Calculated properties

Q: What does vdW-DF3-opt2 give for BaBiO₂I (Cmcm)?
A: The density is 6.74 g/cm^3 and the E_compound − E_competing phases is -83 meV atom⁻¹.

Task: estimate the Quantum ESPRESSO (PBE, equivalent core) result for NC–Si–CH2–Si(O)(O)–F dimers at −0.2% strain.
Answer: ΔBE(O 1s) -0.27 eV and Si(2p) core-electron binding energy shift at the right atom 3.57 eV